Simulation summary

Ag6Au5Sb (C2/m); DFT-r2SCAN; Ag 4d partial density of states at the Fermi level per eV per Ag atom 0.041; Au 5d partial density of states at the Fermi level per eV per Au atom 0.092; Sb 5s partial density of states at the Fermi level per eV per Sb atom 0.076; Sb 5p partial density of states at the Fermi level per eV per Sb atom 0.64